Simulation summary

We ran r²SCAN on Ru substituting for Sn in L12 Ni3Sn (Pm-3m) (1 in 8) and found that its a is 3.677 Å, its avg. dopant–NN distance (12 neighbors) is 2.546 Å and its ΔV$_{atom}$/V$_{atom}$ is -0.951 %.
When the Pb$_{Al}$ defect (site 2 of 3) in Ti$_{4}$MoAl$_{3}$ (P4/mmm) (1 in every 12 substituted) is calculated with r²SCAN, the a is 4.297 Å, the unit-cell edge length c is 7.016 Å, the avg. dopant–NN distance (12 neighbors) is 2.891 Å and the ΔV$_{atom}$/V$_{atom}$ is 1.566 %.
When Pb5SnS2Te4 (Pm) is calculated with r²SCAN, the a is 7.717 Å, the unit-cell parameter b is 4.477 Å and the unit-cell edge length c is 11.10 Å.
We ran GGA-PBEsol on Cl substituting for Se in MgAl2Se4 (I-42m) (1 in 20) and found that its a is 5.474 Å, its unit-cell edge length c is 11.60 Å, its avg. dopant–NN distance (3 neighbors) is 2.489 Å and its ΔV$_{atom}$/V$_{atom}$ is 0.433 %.
We ran HSE on Mg3SnSSe3 (Cm) and found that its a is 13.06 Å, its unit-cell parameter b is 3.913 Å, its unit-cell edge length c is 6.835 Å, its calculated density is 4.450 g/cm^3, its mean nearest-neighbour distance is 2.704 Å and its cell angle beta (conventional cell) is 100.3 °.
Measurements on TiRu (Pm-3m) find a = 3.067 Å (B2). We ran GGA-PBEsol on B2 TiRu (Pm-3m) and found that its a is 3.046 Å.
When CrTi2ZrN4 (P4/mmm) is calculated with r²SCAN, the a is 4.335 Å and the unit-cell edge length c is 4.338 Å.
We ran r²SCAN on CrIrGa$_{2}$ (Fm-3m) and found that its a is 6.081 Å.
When Mg$_{3}$Cd$_{2}$ZnTe$_{6}$ (P-4m2) is calculated with r²SCAN, the a is 4.563 Å and the unit-cell edge length c is 19.25 Å.
When the As$_{Se}$ defect (site 1 of 2) in a sheet of ReSeTe (1 in every 12 substituted) is calculated with r²SCAN, the a is 6.858 Å, the unit-cell parameter b is 7.026 Å, the vertical distance between the top and bottom atoms is 3.820 Å, the avg. dopant–NN distance (3 neighbors) is 2.500 Å and the relative variation of the area per atom is -0.268 %.
We ran r²SCAN on AgCu (R-3m) and found that its a is 2.773 Å and its unit-cell edge length c is 13.15 Å.
When Nb$_{2}$VWC$_{3}$ (R3m) is calculated with r²SCAN, the a is 3.089 Å and the unit-cell edge length c is 29.52 Å.
When the In$_{Cd}$ defect in Rb$_{2}$CaCdF$_{6}$ (Fm-3m) (1 in every 4 substituted) is calculated with r²SCAN, the a is 8.898 Å, the avg. dopant–NN distance (6 neighbors) is 2.250 Å and the ΔV$_{atom}$/V$_{atom}$ is 1.195 %.
We ran GGA-PBEsol on Pt$_{2}$Ge (P31m) and found that its a is 6.760 Å and its unit-cell edge length c is 3.460 Å.
We ran rev-vdW-DF2 on the As$_{Te}$ defect in ordered InTe$_{0.5}$Se$_{0.5}$ (P-6m2) (As doping level: 12.5%) and found that its a is 4.231 Å, its unit-cell edge length c is 16.70 Å, its avg. dopant–NN distance (3 neighbors) is 2.624 Å and its ΔV$_{atom}$/V$_{atom}$ is -1.409 %.
When the Ce$_{V}$ defect in tetragonal LaVO$_{4}$ (I4$_{1}$/amd) (1 in every 6 substituted) is calculated with GGA-PBEsol, the a is 7.443 Å, the unit-cell edge length c is 6.655 Å, the avg. dopant–NN distance (4 neighbors) is 2.018 Å and the ΔV$_{atom}$/V$_{atom}$ is 2.868 %.
We ran r²SCAN on the Sb$_{P}$ defect (next to 4 In) in In$_{3}$Ga$_{4}$P$_{4}$As$_{3}$ (R3m) (1 in every 12 substituted) and found that its a is 4.074 Å, its unit-cell edge length c is 70.24 Å, its avg. dopant–NN distance (4 neighbors) is 2.728 Å and its ΔV$_{atom}$/V$_{atom}$ is 1.628 %.
When the In$_{Ag}$ defect in Ta$_{8}$Ag (I4/mmm) (1 in every 5 substituted) is calculated with r²SCAN, the a is 9.715 Å, the unit-cell edge length c is 3.439 Å, the avg. dopant–NN distance (14 neighbors) is 3.081 Å and the ΔV$_{atom}$/V$_{atom}$ is 0.474 %.
We ran GGA-PBEsol on the Mn$_{Re}$ defect (6-fold site) in MgZn2-type TmRe$_{2}$ (1 in every 24 substituted) and found that its a is 5.320 Å, its unit-cell edge length c is 8.630 Å, its avg. dopant–NN distance (6 neighbors) is 2.639 Å and its ΔV$_{atom}$/V$_{atom}$ is -0.655 %.
When the As$_{Ge}$ defect (4-fold site) in Ca$_{2}$Ir$_{4}$InGe$_{3}$ (P-4m2) (As doping level: 6.67%) is calculated with r²SCAN, the a is 4.207 Å, the unit-cell edge length c is 10.55 Å, the avg. dopant–NN distance (4 neighbors) is 2.563 Å and the ΔV$_{atom}$/V$_{atom}$ is -0.079 %.
When the Pt$_{Cu}$ defect (next to 10 Cu, 3 Ni and 1 Y) in YNi$_{3}$Cu$_{9}$ (P-1) (1 in every 18 substituted) is calculated with r²SCAN, the a is 4.775 Å, the unit-cell parameter b is 6.320 Å, the unit-cell edge length c is 6.337 Å, the avg. dopant–NN distance (14 neighbors) is 2.723 Å and the ΔV$_{atom}$/V$_{atom}$ is 0.977 %.
When LaTaN$_{2}$O (Pmc2$_{1}$) is calculated with r²SCAN, the a is 4.084 Å, the unit-cell parameter b is 5.685 Å and the unit-cell edge length c is 5.744 Å.
We ran HSE on the Sr$_{Ba}$ defect in BaTeS$_{3}$ (Pnma) (Sr doping level: 25%) and found that its a is 7.516 Å, its unit-cell parameter b is 6.957 Å, its unit-cell edge length c is 10.95 Å, its avg. dopant–NN distance (9 neighbors) is 3.346 Å and its ΔV$_{atom}$/V$_{atom}$ is -1.685 %.
When LaYC$_{4}$ (P4/nmm) is calculated with r²SCAN, the a is 3.831 Å, the unit-cell edge length c is 12.74 Å, the calculated density is 4.897 g/cm^3, the mean nearest-neighbour distance is 1.706 Å and the avg. distance from La to its 10 NNs is 2.757 Å.
When Ni substituting for Si in wadsleyite (Mg2SiO4) (Imma) (1 in 4) is calculated with r²SCAN, the a is 5.734 Å, the unit-cell parameter b is 11.55 Å, the unit-cell edge length c is 8.262 Å, the avg. dopant–NN distance (4 neighbors) is 1.814 Å and the ΔV$_{atom}$/V$_{atom}$ is 2.129 %.
When Hf substituting for Y in fergusonite YNbO4 (C2/c) (1 in 8) is calculated with r²SCAN, the a is 7.018 Å, the unit-cell parameter b is 10.91 Å, the unit-cell edge length c is 5.076 Å, the avg. dopant–NN distance (8 neighbors) is 2.227 Å and the ΔV$_{atom}$/V$_{atom}$ is -1.575 %.
When a (100)-oriented film of LaRhPdSbAs (thickness ≈ 9 Å, indices referred to the ordered cell) is calculated with GGA-PBEsol, the a is 4.469 Å, the unit-cell parameter b is 10.07 Å, the mean nearest-neighbour distance is 2.633 Å and the vertical distance between the top and bottom atoms is 7.187 Å.
When the Cd$_{Pd}$ defect in Y$_{3}$PdAg$_{2}$ (P-3m1) (1 in every 6 substituted) is calculated with r²SCAN, the a is 5.082 Å, the unit-cell edge length c is 6.233 Å, the avg. dopant–NN distance (8 neighbors) is 3.194 Å and the ΔV$_{atom}$/V$_{atom}$ is 1.153 %.
We ran r²SCAN on PdNi$_{7}$Ge$_{2}$Si$_{6}$ (Pm) and found that its a is 7.730 Å, its unit-cell parameter b is 3.380 Å and its unit-cell edge length c is 7.768 Å.
When the Ag$_{Au}$ defect (6-fold site) in Au$_{7}$CuIn$_{2}$Sb$_{2}$ (Fmmm) (1 in every 14 substituted) is calculated with GGA-PBEsol, the a is 5.523 Å, the unit-cell parameter b is 5.588 Å, the unit-cell edge length c is 33.35 Å, the avg. dopant–NN distance (6 neighbors) is 2.783 Å and the ΔV$_{atom}$/V$_{atom}$ is 0.134 %.
We ran GGA-PBEsol on Chevrel phase CeMo$_{6}$S$_{8}$ and found that its a is 8.945 Å and its unit-cell edge length c is 11.37 Å.
When Ba substituting for Y (site 2 of 3) in monoclinic Y2O3 (C2/m) (1 in 12) is calculated with HSE, the a is 14.04 Å, the unit-cell parameter b is 3.575 Å, the unit-cell edge length c is 8.722 Å, the avg. dopant–NN distance (7 neighbors) is 2.632 Å and the ΔV$_{atom}$/V$_{atom}$ is 4.245 %.